- AgCuHgPbTe₄ in No. 82, same cell size and shape as AgCuHgGeTe₄: DFT-r2SCAN density of states within about 0.2 eV of the Fermi level 0.176 states/eV per atom